{"compound": "Rb2LiPF6", "space_group": "Fm-3m", "method": "PET-MAD-S 1.6+D3(BJ) (machine-learned potential)", "modulus of rigidity (Hill average) [GPa]": 24.35, "E_Hill [GPa]": 62.52, "elastic modulus C11 [GPa]": 65.66, "elastic modulus C12 [GPa]": 39.47, "elastic modulus C44 [GPa]": 36.85, "Hill-averaged Poisson ratio": 0.284}
{"compound": "V2Mn2FeAl", "space_group": "No. 63", "method": "PET-OMat-S (machine-learned potential)", "modulus of rigidity (Hill average) [GPa]": 85.36, "E_Hill [GPa]": 218.3, "Hill-averaged Poisson ratio": 0.279, "longitudinal wave speed cL in a polycrystal [km/s]": 6.520, "polycrystalline shear wave velocity [km/s]": 3.612, "Debye temperature from elastic wave velocities [K]": 516.7}
{"compound": "Sr2ZrSnO6", "space_group": "No. 25", "method": "SevenNet-l3i5 (machine-learned potential)", "remark": "without LO-TO splitting", "highest-frequency Γ mode without LO–TO splitting [1/cm]": 742}
{"compound": "HfMn2Ni9", "space_group": "No. 123", "system": "+0.75% [100] uniaxial strain", "method": "r2SCAN", "density of states within about 0.4 eV of the Fermi energy [states/eV per atom]": 0.594, "spin polarisation in the vicinity of the Fermi level [%]": -26.51, "largest atomic spin magnetic moment [μB]": 3.704, "strain energy per atom [meV per atom]": 0.325, "uniaxial stress (tension positive) [GPa]": 1.149}
{"compound": "YbCu2", "space_group": "No. 227", "system": "at the lattice parameters of YbPt2", "method": "TPSS", "remark": "4f moments left out", "density of states within about 0.2 eV of the Fermi energy [states/eV per atom]": 0.688, "largest atomic spin magnetic moment [μB]": 0.000}
{"compound": "ZrPt5Co2", "space_group": "No. 139", "system": "magnetic moments reversed on every other (100) plane", "method": "PBEsol", "calculated energy gap [eV]": 0.00}
{"compound": "ScGaO3", "space_group": "No. 167", "method": "r2SCAN", "effective mass of electrons [m_0]": 1.44}
{"compound": "Rh8AgAu", "space_group": "P2/m", "method": "PET-OMat-S (machine-learned potential)", "wavenumber of the lowest-lying optical phonon at the Brillouin zone centre (negative if imaginary) [1/cm]": 59.16}
{"compound": "BiSbS4", "space_group": "P1", "system": "P1 order with 60% unlike pairs", "method": "r2SCAN+D3(BJ)", "E_form [eV per atom]": -0.37}
{"compound": "Mo2AlN", "space_group": "No. 194", "method": "PBEsol", "E_form [eV per atom]": -0.32}
{"compound": "SrMgLa2O5", "space_group": "No. 71", "method": "PBEsol", "atomic volume [A^3/atom]": 14.8}
{"compound": "TlGaSeTe", "space_group": "No. 160", "method": "HSE06+D3(BJ)", "calculated energy gap [eV]": 0.16}